First-principles data

gaseous GeMe2Et, name: ethyldimethylgermanium by binary-encounter-Bethe (BEB) theory on G0W0 levels//ωB97X-D3(BJ) (remark: not checked against measurements) → total electron-impact ionization cross section at 50 eV 16.4 Å², total electron-impact ionization cross section at 70 eV 16.9 Å², total electron-impact ionization cross section at 100 eV 16.0 Å², total electron-impact ionization cross section at 200 eV 12.2 Å², total electron-impact ionization cross section at 500 eV 6.96 Å², total electron-impact ionization cross section at 1000 eV 4.17 Å²
gaseous HfF(NMe2), name: (dimethylamido)fluorohafnium by binary-encounter-Bethe (BEB) theory on G0W0 levels//ωB97X-D3(BJ) (remark: not checked against measurements) → total electron-impact ionization cross section at 50 eV 14.5 Å², total electron-impact ionization cross section at 70 eV 15.1 Å², total electron-impact ionization cross section at 100 eV 14.6 Å², total electron-impact ionization cross section at 200 eV 11.6 Å², total electron-impact ionization cross section at 500 eV 6.84 Å², total electron-impact ionization cross section at 1000 eV 4.17 Å²
gaseous PtMe3, name: trimethylplatinum by binary-encounter-Bethe (BEB) theory on G0W0 levels//ωB97X-D3(BJ) (remark: not checked against measurements) → total electron-impact ionization cross section at 50 eV 17.4 Å², total electron-impact ionization cross section at 70 eV 18.0 Å², total electron-impact ionization cross section at 100 eV 17.4 Å², total electron-impact ionization cross section at 200 eV 13.7 Å², total electron-impact ionization cross section at 500 eV 8.00 Å², total electron-impact ionization cross section at 1000 eV 4.84 Å²
gaseous Co(allyl)(CO), name: (allyl)(carbonyl)cobalt by binary-encounter-Bethe (BEB) theory on G0W0 levels//ωB97X-D3(BJ) (remark: not checked against measurements) → total electron-impact ionization cross section at 50 eV 14.2 Å², total electron-impact ionization cross section at 70 eV 15.3 Å², total electron-impact ionization cross section at 100 eV 15.3 Å², total electron-impact ionization cross section at 200 eV 13.0 Å², total electron-impact ionization cross section at 500 eV 8.19 Å², total electron-impact ionization cross section at 1000 eV 5.14 Å²
gaseous Zn(SiMe3), name: (trimethylsilyl)zinc by binary-encounter-Bethe (BEB) theory on G0W0 levels//ωB97X-D3(BJ) (remark: not checked against measurements) → total electron-impact ionization cross section at 50 eV 16.7 Å², total electron-impact ionization cross section at 70 eV 17.2 Å², total electron-impact ionization cross section at 100 eV 16.5 Å², total electron-impact ionization cross section at 200 eV 13.0 Å², total electron-impact ionization cross section at 500 eV 7.83 Å², total electron-impact ionization cross section at 1000 eV 4.85 Å²
gaseous CaH, name: calcium monohydride by binary-encounter-Bethe (BEB) theory on G0W0 levels//ωB97X-D3(BJ) (remark: not checked against measurements) → total electron-impact ionization cross section at 50 eV 6.22 Å², total electron-impact ionization cross section at 70 eV 5.51 Å², total electron-impact ionization cross section at 100 eV 4.63 Å², total electron-impact ionization cross section at 200 eV 3.02 Å², total electron-impact ionization cross section at 500 eV 1.53 Å², total electron-impact ionization cross section at 1000 eV 0.875 Å²
gaseous IrCp(CO)(py), name: carbonyl(cyclopentadienyl)(pyridine)iridium by binary-encounter-Bethe (BEB) theory on G0W0 levels//ωB97X-D3(BJ) (remark: not checked against measurements) → total electron-impact ionization cross section at 50 eV 36.6 Å², total electron-impact ionization cross section at 70 eV 38.3 Å², total electron-impact ionization cross section at 100 eV 37.0 Å², total electron-impact ionization cross section at 200 eV 29.3 Å², total electron-impact ionization cross section at 500 eV 17.2 Å², total electron-impact ionization cross section at 1000 eV 10.4 Å²
gaseous LaCl2, name: lanthanum dichloride by binary-encounter-Bethe (BEB) theory on G0W0 levels//ωB97X-D3(BJ) (remark: not checked against measurements) → total electron-impact ionization cross section at 50 eV 13.8 Å², total electron-impact ionization cross section at 70 eV 13.8 Å², total electron-impact ionization cross section at 100 eV 12.9 Å², total electron-impact ionization cross section at 200 eV 9.62 Å², total electron-impact ionization cross section at 500 eV 5.39 Å², total electron-impact ionization cross section at 1000 eV 3.20 Å²